{"formula": "1T'-WTe2", "sg": "P2_1/m", "case": "free-standing 2D crystal, 2-layer", "xc": "r2SCAN+D3(BJ)", "density of states within about 0.2 eV of the Fermi level [states/eV per atom]": 0.147}
{"formula": "MgNi3", "sg": "P63/mmc", "case": "(0001) surface, 8.2 Å film", "xc": "LDA", "density of states within about 0.2 eV of the Fermi level [states/eV per atom]": 1.333, "spin polarisation near the Fermi level [%]": -53.61, "largest spin moment on one atom [μB]": 0.443}
{"formula": "CaCu2Al", "sg": "P63/mmc", "case": "(10-10) surface, 10.9 Å film", "xc": "PBEsol", "remark": "doubtful", "density of states within about 0.2 eV of the Fermi level [states/eV per atom]": 0.452}
{"formula": "AlNi5", "sg": "P-62m", "case": "(10-10) facet, 11.2 Å thick", "xc": "LDA", "density of states within about 0.2 eV of the Fermi level [states/eV per atom]": 1.591, "spin polarisation near the Fermi level [%]": -45.05, "largest spin moment on one atom [μB]": 0.285}
{"formula": "ZnNiTi4", "sg": "P4/mmm", "xc": "HSE06", "density of states within about 0.2 eV of the Fermi level [states/eV per atom]": 0.500}
{"formula": "UAsTe", "sg": "P4/nmm", "xc": "PBEsol", "density of states within about 0.2 eV of the Fermi level [states/eV per atom]": 2.579, "spin polarisation near the Fermi level [%]": 87.62, "largest spin moment on one atom [μB]": 2.018, "expt.": "UAsTe (I4/mmm): ordered moment 1.29 μB (for U, neutron diffraction)"}
{"formula": "AuTa4", "case": "film, in (001) orientation,, ~11 Å thick ({110} of the parent cubic lattice), outermost Ta replaced by V", "xc": "mBEEF", "density of states within about 0.2 eV of the Fermi level [states/eV per atom]": 1.402}
{"formula": "SnWS3Te", "sg": "Imm2", "case": "(110) facet, 10.5 Å thick", "xc": "r2SCAN+rVV10", "density of states within about 0.2 eV of the Fermi level [states/eV per atom]": 0.189}
{"formula": "Rh8Pd", "sg": "I4/mmm", "case": "(100) surface, 8.0 Å film", "xc": "MVS", "density of states within about 0.2 eV of the Fermi level [states/eV per atom]": 1.785}
{"formula": "Ti8C2N", "sg": "C2/m", "case": "(001) facet, 9.0 Å thick", "xc": "OFR2", "density of states within about 0.2 eV of the Fermi level [states/eV per atom]": 1.180}
{"formula": "Mo6Ta5Zr", "sg": "Immm", "case": "(001) facet, 6.8 Å thick", "xc": "HSE06", "density of states within about 0.2 eV of the Fermi level [states/eV per atom]": 0.798}
{"formula": "AlCo2Ti", "sg": "Imm2", "case": "(100) facet, 9.2 Å thick", "xc": "LDA", "remark": "doubtful: a missing or small moment may come from starting with too little spin, or none", "density of states within about 0.2 eV of the Fermi level [states/eV per atom]": 0.977}